Simulation summary

formula & symmetry & theory & remark & result \\
\hline
In$_2$TiF$_6$ & P-3m1, #164 & r²SCAN+U & has imaginary modes & most imaginary phonon frequency -32 cm⁻¹; high-frequency edge of the phonon DOS 626 cm⁻¹; highest long-wavelength LO phonon frequency ω$_{LO}$ 626 cm⁻¹ \\
Y$_3$AuS$_6$ & P-1, #2 & DFT-r2SCAN & - & averaged Y self-IFC 121 N/m; averaged Au self-IFC 225 N/m; averaged S self-IFC 121 N/m \\